Relaxed structures from a DFT study of As substituting for Si at the coincidence interface of Si-terminated NiSi2(111) with Si-terminated 3C-SiC(111)

They can include metastable forms and reference structures, such as a clean host or a free molecule. Learned potentials proposed many of the starting structures, and made any amorphous part.

A slab (AsC52Ni36Si123, net moment 1 μB), relaxed in r2SCAN with the first 53 atoms held:
212
Lattice="11.424 0 0 -5.712 9.8935 0 0 0 33.66" pbc="T T F"
Si -5.708 9.89 13.763
Si 3.042 0.821 14.028
Si 6.178 1.5 14.024
Si 9.194 2.215 14.028
Si 0.776 2.957 14.002
Si 3.931 3.791 14.024
Si 7.038 4.592 14.024
Si 4.911 6.846 14.028
Si -3.531 7.741 14.002
Si 2.766 9.078 14.002
Si -1.379 5.365 14.056
Si 1.758 6.009 14.056
Si -0.368 8.403 14.056
C 9.785 0.465 14.499
C 1.231 1.185 14.499
C 6.131 8.232 14.499
C -1.005 3.548 14.603
C 2.133 4.172 14.607
C -3.157 5.958 14.607
C 0.004 6.592 14.64
C 3.144 7.24 14.603
C -2.128 8.987 14.603
C 1.035 9.646 14.607
C 4.431 2.074 14.676
C 7.415 2.792 14.676
C 5.301 5.017 14.676
Si 5.716 3.294 16.214
Si -5.708 9.89 16.165
Si -1.512 3.404 16.433
Si 1.989 3.573 16.428
Si -3.604 6.382 16.428
Si 3.522 6.873 16.433
Si -1.999 9.499 16.433
Si 1.626 9.821 16.428
Si 0.004 6.592 16.542
Ni 3.898 2.085 16.847
Ni 7.672 2.324 16.847
Ni 5.577 5.473 16.847
Ni 0.246 2.234 17.307
Ni -3.891 8.561 17.307
Ni 3.656 8.981 17.307
Ni -1.802 5.4 17.468
Ni 1.938 5.625 17.468
Ni -0.126 8.751 17.468
Si 2.005 0.93 17.752
Si 5.745 1.109 17.826
Si 9.618 1.262 17.752
Si 3.809 4.361 17.826
Si 7.593 4.412 17.826
Si 5.524 7.69 17.752
Si 0.129 4.414 18.026
Si -1.945 7.572 18.026
Si 1.827 7.79 18.026
Si 0.005 0.001 6.5
Si 3.084 0.756 6.508
Si 6.156 1.518 6.527
Si 9.226 2.284 6.51
Si 0.883 3.054 6.504
Si 3.957 3.802 6.524
Si 7.038 4.558 6.528
Si -1.316 5.332 6.507
Si 1.752 6.083 6.508
Si 4.836 6.839 6.505
Si -3.506 7.597 6.504
Si -0.429 8.365 6.508
Si 2.635 9.124 6.504
C 9.665 0.5 7.077
C 1.322 1.275 7.076
C 4.395 2.024 7.108
C 7.472 2.783 7.112
C -0.879 3.555 7.082
C 2.199 4.315 7.103
C 5.28 5.068 7.107
C -3.07 5.828 7.105
C 0.001 6.592 7.102
C 3.074 7.345 7.082
C 6.158 8.114 7.073
C -2.188 8.869 7.081
C 0.881 9.631 7.103
Si 9.664 0.496 8.979
Si 1.319 1.276 8.977
Si 4.394 2.026 9.012
Si 7.473 2.783 9.015
Si -0.883 3.556 8.986
Si 2.194 4.315 9.007
Si 5.28 5.071 9.011
Si -3.066 5.833 9.008
Si 0.003 6.591 9.006
Si 3.075 7.341 8.985
Si 6.163 8.114 8.976
Si -2.183 8.875 8.985
Si 0.882 9.627 9.007
C 4.839 0.248 9.614
C 7.911 0.998 9.611
C -0.452 1.782 9.562
C 2.631 2.542 9.61
C 5.715 3.293 9.624
C 8.791 4.057 9.616
C 0.432 4.819 9.616
C 3.518 5.576 9.615
C 6.605 6.344 9.609
C -1.747 7.106 9.617
C 1.325 7.849 9.616
C 4.396 8.602 9.562
C -3.934 9.392 9.561
Si -0.465 1.776 11.446
Si 4.409 8.594 11.446
Si -3.933 9.407 11.445
Si 4.837 0.254 11.516
Si 7.915 0.986 11.508
Si 2.618 2.545 11.508
Si 5.716 3.294 11.522
Si 8.787 4.053 11.517
Si 0.421 4.815 11.52
Si 3.523 5.575 11.517
Si 6.615 6.352 11.507
Si -1.744 7.12 11.52
Si 1.335 7.841 11.52
C -5.708 9.89 11.932
C 3.082 0.79 12.111
C 6.154 1.511 12.129
C 9.202 2.265 12.112
C 0.831 3.031 12.1
C 3.953 3.806 12.129
C 7.04 4.565 12.128
C -1.336 5.341 12.145
C 1.758 6.057 12.145
C 4.864 6.827 12.111
C -3.494 7.657 12.099
C -0.41 8.378 12.145
C 2.674 9.089 12.1
Si 3.834 2.167 19.264
Si 7.635 2.227 19.264
Si 5.683 5.487 19.268
Si 0.053 2.202 19.526
Si -3.82 8.745 19.526
Si 3.784 8.828 19.525
Si -1.874 5.47 19.665
Si 1.918 5.528 19.665
Si -0.029 8.782 19.664
Ni 1.986 1.078 20.2
Ni 5.744 1.16 20.19
Ni 9.499 1.172 20.199
Ni 3.852 4.335 20.189
Ni 7.55 4.386 20.188
Ni 5.662 7.633 20.198
Ni 0.035 4.371 20.393
Ni -1.936 7.678 20.399
Ni 1.912 7.733 20.398
Si -5.71 9.891 20.918
Si 3.844 0.013 21.037
Si 7.626 0.058 21.033
Si 1.953 3.26 21.031
Si 9.493 3.318 21.032
Si 3.807 6.556 21.034
Si 7.563 6.569 21.029
Si 5.714 3.296 21.053
Si 0.002 6.593 21.105
Si 1.95 1.103 22.55
Si 5.729 1.138 22.549
Si 9.503 1.128 22.549
Si 5.705 7.662 22.549
Si 3.845 4.365 22.552
Si 7.583 4.384 22.551
Si 0.016 4.388 22.67
Si -1.907 7.697 22.677
Si 1.915 7.71 22.676
Ni 0.006 0.003 23.242
Ni 3.847 0.023 23.367
Ni 7.613 0.036 23.371
Ni 1.94 3.289 23.362
Ni 5.719 3.294 23.418
Ni 9.498 3.314 23.357
Ni 0.008 6.596 23.412
Ni 3.816 6.559 23.358
Ni 7.6 6.572 23.359
Si 0.003 2.194 24.091
Si -3.808 8.799 24.093
Si 3.822 8.794 24.094
Si 3.819 2.2 24.185
Si 7.622 2.21 24.183
Si -1.914 5.501 24.159
Si 1.915 5.482 24.16
Si 5.711 5.491 24.182
Si 0.015 8.805 24.166
Si 0.006 0.002 25.654
Si 3.825 0.014 25.741
Si 7.616 0.018 25.742
Si 1.935 3.296 25.73
Si 9.505 3.302 25.728
Si 3.818 6.578 25.731
Si 7.611 6.581 25.729
Si 5.719 3.303 25.774
Si 0.007 6.606 25.764
Ni 0.005 2.196 26.36
Ni -1.902 5.499 26.434
Ni 1.912 5.492 26.437
Ni -3.813 8.796 26.366
Ni 0.01 8.797 26.437
Ni 3.827 8.793 26.369
Ni 3.81 2.204 26.463
Ni 7.631 2.208 26.462
Ni 5.717 5.505 26.472
Si 1.895 1.095 27.116
Si 9.542 1.095 27.116
Si 0.004 4.383 27.111
Si -1.911 7.705 27.128
Si 1.925 7.7 27.129
Si 5.719 7.713 27.109
Si 3.811 4.397 27.18
Si 7.624 4.402 27.177
As 5.722 1.101 27.452

A slab (AsC52Ni36Si123, net moment 9.8 μB), relaxed in r2SCAN with the first 53 atoms held:
212
Lattice="11.424 0 0 -5.712 9.8935 0 0 0 33.66" pbc="T T F"
Si -5.708 9.89 13.763
Si 3.042 0.821 14.028
Si 6.178 1.5 14.024
Si 9.194 2.215 14.028
Si 0.776 2.957 14.002
Si 3.931 3.791 14.024
Si 7.038 4.592 14.024
Si 4.911 6.846 14.028
Si -3.531 7.741 14.002
Si 2.766 9.078 14.002
Si -1.379 5.365 14.056
Si 1.758 6.009 14.056
Si -0.368 8.403 14.056
C 9.785 0.465 14.499
C 1.231 1.185 14.499
C 6.131 8.232 14.499
C -1.005 3.548 14.603
C 2.133 4.172 14.607
C -3.157 5.958 14.607
C 0.004 6.592 14.64
C 3.144 7.24 14.603
C -2.128 8.987 14.603
C 1.035 9.646 14.607
C 4.431 2.074 14.676
C 7.415 2.792 14.676
C 5.301 5.017 14.676
Si 5.716 3.294 16.214
Si -5.708 9.89 16.165
Si -1.512 3.404 16.433
Si 1.989 3.573 16.428
Si -3.604 6.382 16.428
Si 3.522 6.873 16.433
Si -1.999 9.499 16.433
Si 1.626 9.821 16.428
Si 0.004 6.592 16.542
Ni 3.898 2.085 16.847
Ni 7.672 2.324 16.847
Ni 5.577 5.473 16.847
Ni 0.246 2.234 17.307
Ni -3.891 8.561 17.307
Ni 3.656 8.981 17.307
Ni -1.802 5.4 17.468
Ni 1.938 5.625 17.468
Ni -0.126 8.751 17.468
Si 2.005 0.93 17.752
Si 5.745 1.109 17.826
Si 9.618 1.262 17.752
Si 3.809 4.361 17.826
Si 7.593 4.412 17.826
Si 5.524 7.69 17.752
Si 0.129 4.414 18.026
Si -1.945 7.572 18.026
Si 1.827 7.79 18.026
As 4.85 0.263 4.648
Si 3.223 0.719 6.492
Si 6.054 1.419 6.508
Si 9.222 2.273 6.471
Si 0.893 3.047 6.467
Si 7.022 4.556 6.497
Si -1.322 5.338 6.467
Si 1.76 6.092 6.477
Si 4.838 6.838 6.507
Si -3.492 7.61 6.536
Si -0.462 8.506 6.488
Si 2.624 9.128 6.538
Si -5.695 9.88 6.473
Si 3.96 3.787 6.557
C 1.382 1.253 6.988
C 7.431 2.743 7.019
C -0.01 6.65 7.004
C 9.678 0.502 7.067
C -0.878 3.555 7.052
C 2.192 4.317 7.092
C 5.276 5.067 7.11
C -3.072 5.821 7.092
C 3.077 7.347 7.084
C 6.162 8.109 7.079
C 4.392 2.046 7.208
C -2.199 8.855 7.183
C 0.906 9.626 7.202
Si 1.344 1.268 8.94
Si 9.671 0.499 8.971
Si 7.458 2.766 8.974
Si -0.881 3.556 8.956
Si 2.19 4.316 8.998
Si 5.281 5.07 9.016
Si -3.065 5.828 8.998
Si -0.003 6.614 8.964
Si 3.075 7.34 8.988
Si 6.164 8.114 8.982
Si -2.191 8.866 9.037
Si 4.392 2.039 9.065
Si 0.896 9.623 9.059
C -0.434 1.783 9.532
C 4.84 0.247 9.649
C 7.921 1.005 9.617
C 2.623 2.545 9.617
C 5.725 3.297 9.635
C 8.784 4.044 9.584
C 0.425 4.832 9.583
C 3.516 5.573 9.613
C 6.608 6.342 9.607
C -1.745 7.095 9.622
C 1.325 7.84 9.625
C 4.396 8.603 9.56
C -3.94 9.396 9.573
Si -0.457 1.778 11.431
Si 4.408 8.595 11.446
Si 4.838 0.254 11.534
Si 7.921 0.992 11.511
Si 2.61 2.547 11.511
Si 5.724 3.297 11.528
Si 8.785 4.047 11.502
Si 0.416 4.821 11.505
Si 3.523 5.573 11.516
Si 6.617 6.353 11.507
Si -1.741 7.112 11.523
Si 1.333 7.833 11.525
Si -3.939 9.412 11.452
C 0 0 11.931
C 3.079 0.793 12.117
C 6.158 1.513 12.133
C 9.209 2.267 12.105
C 0.828 3.037 12.093
C 3.954 3.805 12.127
C 7.045 4.566 12.128
C -1.339 5.335 12.139
C 1.757 6.053 12.144
C 4.864 6.827 12.109
C -3.493 7.658 12.097
C 2.673 9.088 12.098
C -0.41 8.374 12.15
Si 3.837 2.171 19.269
Si 7.633 2.23 19.27
Si 5.684 5.489 19.272
Si 0.054 2.204 19.526
Si -3.818 8.748 19.53
Si 3.784 8.831 19.529
Si -1.874 5.472 19.663
Si 1.921 5.532 19.663
Si -0.028 8.786 19.666
Ni 1.985 1.084 20.193
Ni 5.745 1.162 20.194
Ni 9.503 1.177 20.193
Ni 3.851 4.34 20.185
Ni 7.554 4.391 20.186
Ni 5.664 7.637 20.205
Ni 0.036 4.373 20.381
Ni -1.935 7.677 20.397
Ni 1.913 7.732 20.397
Si 0.005 0.002 20.927
Si 3.842 0.014 21.033
Si 7.631 0.059 21.03
Si 1.955 3.263 21.027
Si 9.496 3.321 21.031
Si 3.809 6.557 21.043
Si 7.565 6.571 21.04
Si 5.716 3.301 21.051
Si 0.005 6.593 21.102
Si 1.95 1.106 22.55
Si 5.729 1.139 22.566
Si 9.504 1.13 22.55
Si 3.844 4.369 22.552
Si 7.585 4.386 22.552
Si 5.706 7.665 22.57
Si 0.016 4.39 22.659
Si -1.906 7.698 22.679
Si 1.916 7.711 22.679
Ni 0.007 0.008 23.247
Ni 3.835 0.018 23.345
Ni 7.623 0.031 23.349
Ni 9.502 3.318 23.347
Ni 1.937 3.293 23.35
Ni 5.718 3.308 23.391
Ni 0.008 6.594 23.4
Ni 3.815 6.561 23.366
Ni 7.602 6.573 23.369
Si 0.003 2.201 24.1
Si -3.797 8.809 24.114
Si 3.81 8.805 24.114
Si 3.836 2.191 24.181
Si 7.603 2.203 24.182
Si -1.909 5.5 24.168
Si 1.91 5.483 24.168
Si 5.711 5.476 24.209
Si 0.014 8.827 24.162
Si 0.006 0 25.66
Si -1.904 3.313 25.718
Si 1.917 3.307 25.719
Si 3.82 6.582 25.739
Si 7.61 6.585 25.739
Si 3.857 0.035 25.787
Si 7.585 0.038 25.787
Si 5.717 3.27 25.808
Si 0.007 6.59 25.753
Ni 0.004 2.193 26.373
Ni 3.766 2.232 26.412
Ni 7.671 2.237 26.414
Ni -1.905 5.501 26.447
Ni 1.913 5.494 26.447
Ni -3.822 8.793 26.365
Ni 0.009 8.75 26.386
Ni 3.835 8.79 26.364
Ni 5.715 5.519 26.475
Si 1.925 1.093 27.109
Si 9.508 1.092 27.11
Si 0.002 4.383 27.101
Si -1.898 7.735 27.123
Si 1.911 7.731 27.122
Si 5.718 7.717 27.103
Si 3.828 4.375 27.175
Si 7.604 4.381 27.175

A slab (AsC52Ni36Si123, net moment 12.8 μB), relaxed in r2SCAN with the first 53 atoms held:
212
Lattice="11.424 0 0 -5.712 9.8935 0 0 0 33.66" pbc="T T F"
Si -5.708 9.89 13.763
Si 3.042 0.821 14.028
Si 6.178 1.5 14.024
Si 9.194 2.215 14.028
Si 0.776 2.957 14.002
Si 3.931 3.791 14.024
Si 7.038 4.592 14.024
Si 4.911 6.846 14.028
Si -3.531 7.741 14.002
Si 2.766 9.078 14.002
Si -1.379 5.365 14.056
Si 1.758 6.009 14.056
Si -0.368 8.403 14.056
C 9.785 0.465 14.499
C 1.231 1.185 14.499
C 6.131 8.232 14.499
C -1.005 3.548 14.603
C 2.133 4.172 14.607
C -3.157 5.958 14.607
C 0.004 6.592 14.64
C 3.144 7.24 14.603
C -2.128 8.987 14.603
C 1.035 9.646 14.607
C 4.431 2.074 14.676
C 7.415 2.792 14.676
C 5.301 5.017 14.676
Si 5.716 3.294 16.214
Si -5.708 9.89 16.165
Si -1.512 3.404 16.433
Si 1.989 3.573 16.428
Si -3.604 6.382 16.428
Si 3.522 6.873 16.433
Si -1.999 9.499 16.433
Si 1.626 9.821 16.428
Si 0.004 6.592 16.542
Ni 3.898 2.085 16.847
Ni 7.672 2.324 16.847
Ni 5.577 5.473 16.847
Ni 0.246 2.234 17.307
Ni -3.891 8.561 17.307
Ni 3.656 8.981 17.307
Ni -1.802 5.4 17.468
Ni 1.938 5.625 17.468
Ni -0.126 8.751 17.468
Si 2.005 0.93 17.752
Si 5.745 1.109 17.826
Si 9.618 1.262 17.752
Si 3.809 4.361 17.826
Si 7.593 4.412 17.826
Si 5.524 7.69 17.752
Si 0.129 4.414 18.026
Si -1.945 7.572 18.026
Si 1.827 7.79 18.026
Si 3.086 0.76 6.503
Si 6.155 1.518 6.52
Si 9.225 2.283 6.503
Si 0.881 3.048 6.499
Si 3.958 3.802 6.519
Si 7.034 4.562 6.519
Si -1.317 5.331 6.5
Si 1.756 6.079 6.5
Si 4.836 6.839 6.503
Si -3.505 7.604 6.499
Si -0.429 8.366 6.5
Si 2.634 9.124 6.499
Si -5.708 9.89 6.496
C 9.666 0.501 7.077
C 1.322 1.269 7.077
C 4.398 2.026 7.109
C 7.472 2.787 7.109
C -0.879 3.556 7.082
C 2.197 4.31 7.101
C 5.277 5.069 7.109
C -3.07 5.833 7.101
C 0.004 6.592 7.097
C 3.074 7.346 7.082
C 6.159 8.112 7.077
C -2.185 8.875 7.082
C 0.883 9.633 7.101
Si 9.664 0.497 8.979
Si 1.319 1.273 8.979
Si 4.395 2.027 9.013
Si 7.473 2.784 9.013
Si -0.883 3.557 8.985
Si 2.193 4.313 9.006
Si 5.278 5.071 9.013
Si -3.065 5.835 9.006
Si 0.004 6.592 9.003
Si 3.075 7.342 8.985
Si 6.164 8.112 8.979
Si -2.182 8.877 8.985
Si 0.883 9.628 9.006
C 4.84 0.248 9.614
C 7.911 1 9.609
C -0.452 1.783 9.562
C 2.631 2.54 9.608
C 5.716 3.294 9.624
C 8.791 4.059 9.614
C 0.432 4.819 9.614
C 3.516 5.575 9.614
C 6.605 6.342 9.608
C -1.746 7.107 9.614
C 1.324 7.849 9.614
C 4.396 8.602 9.562
C -3.933 9.391 9.562
Si -0.465 1.776 11.446
Si 4.409 8.594 11.446
Si -3.933 9.406 11.446
Si 4.838 0.254 11.516
Si 7.914 0.986 11.508
Si 2.618 2.544 11.508
Si 5.716 3.294 11.522
Si 8.787 4.054 11.517
Si 0.421 4.815 11.519
Si 3.522 5.574 11.517
Si 6.615 6.352 11.508
Si -1.744 7.12 11.519
Si 1.334 7.841 11.519
C -5.708 9.89 11.931
C 3.082 0.79 12.11
C 6.154 1.512 12.128
C 9.202 2.266 12.11
C 0.831 3.031 12.098
C 3.953 3.806 12.128
C 7.04 4.565 12.127
C -1.336 5.341 12.144
C 1.757 6.057 12.144
C 4.863 6.827 12.11
C -3.494 7.656 12.098
C -0.41 8.378 12.144
C 2.674 9.089 12.098
Si 3.835 2.168 19.264
Si 7.636 2.228 19.265
Si 5.684 5.487 19.268
Si 0.055 2.203 19.526
Si -3.818 8.745 19.526
Si 3.786 8.829 19.526
Si -1.873 5.471 19.665
Si 1.92 5.529 19.665
Si -0.028 8.783 19.664
Ni 1.987 1.079 20.199
Ni 5.745 1.161 20.19
Ni 9.501 1.173 20.199
Ni 3.853 4.335 20.189
Ni 7.552 4.387 20.188
Ni 5.663 7.633 20.199
Ni 0.036 4.373 20.393
Ni -1.934 7.679 20.399
Ni 1.914 7.735 20.398
Si -5.708 9.892 20.918
Si 3.845 0.014 21.037
Si 7.628 0.059 21.033
Si 1.954 3.261 21.031
Si 9.494 3.319 21.032
Si 3.808 6.556 21.034
Si 7.565 6.569 21.029
Si 5.716 3.297 21.053
Si 0.004 6.594 21.106
Si 1.951 1.103 22.55
Si 5.731 1.139 22.549
Si 9.505 1.128 22.549
Si 5.706 7.662 22.549
Si 3.847 4.366 22.552
Si 7.585 4.384 22.551
Si 0.018 4.389 22.671
Si -1.905 7.697 22.678
Si 1.917 7.71 22.677
Ni 0.008 0.004 23.242
Ni 3.848 0.024 23.366
Ni 7.615 0.036 23.371
Ni 1.942 3.289 23.362
Ni 5.721 3.295 23.418
Ni 9.5 3.315 23.357
Ni 0.01 6.597 23.412
Ni 3.818 6.559 23.358
Ni 7.602 6.572 23.36
Si 0.004 2.194 24.091
Si -3.806 8.8 24.093
Si 3.823 8.794 24.094
Si 3.821 2.2 24.185
Si 7.624 2.211 24.184
Si -1.912 5.501 24.159
Si 1.917 5.483 24.161
Si 5.713 5.491 24.183
Si 0.017 8.806 24.166
Si 0.008 0.003 25.655
Si 3.827 0.015 25.741
Si 7.618 0.019 25.742
Si 1.937 3.296 25.73
Si 9.508 3.303 25.729
Si 3.82 6.579 25.731
Si 7.614 6.581 25.729
Si 5.721 3.302 25.774
Si 0.009 6.607 25.765
Ni 0.008 2.197 26.361
Ni -1.9 5.5 26.435
Ni 1.914 5.493 26.437
Ni -3.812 8.796 26.366
Ni 0.011 8.798 26.437
Ni 3.829 8.793 26.368
Ni 3.812 2.204 26.463
Ni 7.634 2.209 26.462
Ni 5.718 5.504 26.473
Si 1.897 1.095 27.117
Si 9.544 1.095 27.116
Si 0.006 4.383 27.111
Si -1.909 7.706 27.128
Si 1.927 7.701 27.13
Si 5.721 7.713 27.109
Si 3.812 4.398 27.181
Si 7.627 4.403 27.178
As 5.725 1.103 27.453
